* orthorhombic VCoGe (Pnma, no. 62): r²SCAN K0 163 GPa
* Pt2VO6 (I4/m), temperature: 300, grain: 50: r2SCAN+U (remark: without scattering by spins) largest eigenvalue of κ_lat (r2SCAN+U, phonon BTE, T = 300 K) 55.88 W/(m K), r2SCAN+U BTE mean phonon thermal conductivity at 300 K neglecting phonon-isotope scattering 33.84 W/(m K), κL along a at 300 K (BTE, r2SCAN+U) 22.51 W/(m K), r2SCAN+U phonon thermal conductivity in the b direction at 300 K from the Boltzmann transport equation 22.51 W/(m K), κL along c at 300 K (r2SCAN+U, phonon BTE) 55.88 W/(m K)
* Mg6NbO8 (Cmme): r²SCAN ΔHf -2.90 eV per atom
* Ba3Sc2F12 (P4/mbm): r²SCAN ΔHf -4.28 eV per atom